Nb₄SrLi₃O₁₂ (space group Im3̄), S incorporated on the O sublattice, on 1 of 24 sublattice sites by LDA => density of states within about 0.4 eV of the Fermi level 0.162 states/eV per atom
NaReF6 (space group Fm-3m), (110) surface, 8.9 Å film by r2SCAN+D3(BJ)-ATM => largest spin moment on one atom 1.175 μB
CrInCuS₄ (space group Imma) by PBEsol+DMFT => largest lasting moment of a d shell in the paramagnet 2.924 μB, largest instantaneous moment of a d shell 3.197 μB
Sc₅SbBi₄ (space group Immm), neutral vacancy on the Bi sublattice (site 2 of 2), pure-element reservoirs, 30-atom supercell by HSE06 (remark: doubtful: it includes the strain energy of another functional's geometry) => formation energy 3.05 eV